When the reaction Mo(CO)6 → Mo(CO)5* + CO on Cl-covered m-HfO$_{2}$($\bar{1}$11) (terminal: 2.3 nm⁻², bridging: 6.9 nm⁻²) (1.31 nm² periodic slab model) is calculated with r²SCAN+rVV10 (remark: includes the strain of a crowded layer), the d$_{TS}$(Mo–Cl) of the bond formed in the reaction is 3.12 Å, the Mo–C separation at the saddle point for the bond that breaks is 3.08 Å, the lower bound on the imaginary frequency of the transition state is 97 1/cm and the ZPE correction to the transition-state energy, relative to the separated reactants is -0.04 eV.